First-principles data

Sn<sub>6</sub>SiC<sub>5</sub> (#8), 4 GPa | r2SCAN | lattice parameter along the a axis: 13.65 Å | cell parameter along the b axis: 3.151 Å | c-axis lattice parameter: 10.78 Å | density: 6.633 g/cm3 | mean nearest-neighbour (NN) spacing: 2.003 Å | d<sub>min</sub>(Sn–first shell): 2.108 Å
TaWS4, sheet, +4.5% uniaxial strain along a shortest lattice vector | PBE | lattice parameter along the a axis: 3.420 Å | cell parameter along the b axis: 5.610 Å | mean nearest-neighbour (NN) spacing: 2.439 Å | geometric thickness (center to center of the outermost atoms): 3.097 Å | d<sub>min</sub>(W–first shell): 2.414 Å | largest W–ligand distance in the first coordination shell: 2.462 Å
Al<sub>3</sub>GaO<sub>6</sub> (#146), biaxial ε<sub>∥</sub> = +2.4%, (0001) plane | PBE | lattice parameter along the a axis: 4.989 Å | c-axis lattice parameter: 13.08 Å | density: 4.357 g/cm3 | mean nearest-neighbour (NN) spacing: 1.915 Å | d<sub>min</sub>(Al–first shell): 1.907 Å | largest Al–ligand distance in the first coordination shell: 2.024 Å
Ge<sub>2</sub>SSe (#11), +1.5% strain applied along the [010] axis | rev-vdW-DF2 | lattice parameter along the a axis: 4.294 Å | cell parameter along the b axis: 3.845 Å | c-axis lattice parameter: 10.77 Å | density: 4.790 g/cm3 | mean nearest-neighbour (NN) spacing: 2.496 Å | d<sub>min</sub>(Se–first shell): 2.590 Å
VZrHfN<sub>3</sub> (#156), biaxial ε<sub>∥</sub> = -2.4%, (0001) plane | r2SCAN (remark: doubtful) | lattice parameter along the a axis: 3.079 Å | c-axis lattice parameter: 7.676 Å | density: 9.553 g/cm3 | mean nearest-neighbour (NN) spacing: 2.160 Å | d<sub>min</sub>(Zr–first shell): 2.231 Å | largest Zr–ligand distance in the first coordination shell: 2.284 Å
tetragonal GeS<sub>2</sub> (#122) | PBEsol | lattice parameter along the a axis: 5.586 Å | c-axis lattice parameter: 9.027 Å | density: 3.225 g/cm3 | mean nearest-neighbour (NN) spacing: 2.237 Å; vs observed: a = 5.48, c = 9.14 Å (II); GeS2 (orthorhombic, Fdd2): density 3.01 g/cm³ (298 K)
GaAl2As3 (Cm) | r2SCAN | lattice parameter along the a axis: 13.31 Å | cell parameter along the b axis: 4.014 Å | c-axis lattice parameter: 11.34 Å | density: 4.223 g/cm3 | mean nearest-neighbour (NN) spacing: 2.456 Å
SnCuPd<sub>2</sub> (#156), 8 GPa | r2SCAN | lattice parameter along the a axis: 3.015 Å | c-axis lattice parameter: 23.84 Å | density: 10.48 g/cm3 | mean nearest-neighbour (NN) spacing: 2.590 Å | Pd-site bond distance averaged over the first neighbor shell: 2.814 Å; vs observed: SnCuPd2 (cabriite, Pmmm) at ambient pressure: density 10.73 g/cm³ (X-ray density)
Zr<sub>2</sub>HfS<sub>6</sub> (#164), biaxial ε<sub>∥</sub> = -4.5%, (0001) plane | PBEsol | lattice parameter along the a axis: 4.475 Å | c-axis lattice parameter: 9.961 Å | density: 5.319 g/cm3 | mean nearest-neighbour (NN) spacing: 2.606 Å | d<sub>min</sub>(Zr–first shell): 2.618 Å | largest Zr–ligand distance in the first coordination shell: 2.685 Å
Mn<sub>2</sub>PAs (#26), biaxial ε<sub>∥</sub> = +1.5%, (001) plane | PBE | lattice parameter along the a axis: 3.354 Å | cell parameter along the b axis: 6.049 Å | c-axis lattice parameter: 5.279 Å | density: 6.691 g/cm3 | mean nearest-neighbour (NN) spacing: 2.309 Å | d<sub>min</sub>(As–first shell): 2.361 Å
MgSnN2 (P3m1), at 12 GPa | PBEsol | lattice parameter along the a axis: 3.338 Å | c-axis lattice parameter: 5.362 Å | density: 5.490 g/cm3 | mean nearest-neighbour (NN) spacing: 1.999 Å
AlGa<sub>5</sub>P<sub>4</sub>As<sub>2</sub> (#156), +0.8% strain applied along the [11-20] axis | PBE | lattice parameter along the a axis: 3.949 Å | c-axis lattice parameter: 19.62 Å | density: 4.049 g/cm3 | mean nearest-neighbour (NN) spacing: 2.375 Å | d<sub>min</sub>(Al–first shell): 2.421 Å | largest Al–ligand distance in the first coordination shell: 2.533 Å
CeYCo4Si4 (C2/m), -1% biaxial strain in the (001) plane | LDA | lattice parameter along the a axis: 10.26 Å | cell parameter along the b axis: 3.799 Å | c-axis lattice parameter: 7.719 Å | density: 6.855 g/cm3 | mean nearest-neighbour (NN) spacing: 2.375 Å | d<sub>min</sub>(Si–first shell): 2.225 Å
CoLa<sub>2</sub>SiO<sub>6</sub> (#123) | PBEsol | lattice parameter along the a axis: 3.741 Å | c-axis lattice parameter: 7.663 Å | density: 7.135 g/cm3 | mean nearest-neighbour (NN) spacing: 1.968 Å
B1 TiC, 8 GPa | PBEsol | lattice parameter along the a axis: 4.254 Å | density: 5.166 g/cm3 | mean nearest-neighbour (NN) spacing: 2.127 Å | d<sub>min</sub>(C–first shell): 2.127 Å | largest C–ligand distance in the first coordination shell: 2.127 Å | relative change in volume ΔV/V<sub>0</sub>: -2.809 %; vs observed: TiC (Fm-3m) at ambient pressure: a = 4.324 Å (powder, X-ray diffraction), density 4.99 g/cm³
HfNb3Si3Ge (Pm), +1% uniaxial strain along [010] | PBE | lattice parameter along the a axis: 5.118 Å | cell parameter along the b axis: 3.814 Å | c-axis lattice parameter: 6.681 Å | density: 7.820 g/cm3 | mean nearest-neighbour (NN) spacing: 2.556 Å | d<sub>min</sub>(Ge–first shell): 2.546 Å